The reaction CCTBA → CO* + C11H10Co2O5* (dissociative adsorption) on Ir(111) surface, no adsorbates or surface termination groups (1.02 nm² cell) was studied in r²SCAN+rVV10 (remark: the saddle may be that of another motion), where its q_Bader of the reacting Co atom at the TS equals 0.67 e and its q_Bader of the reacting C atom at the TS equals 1.00 e.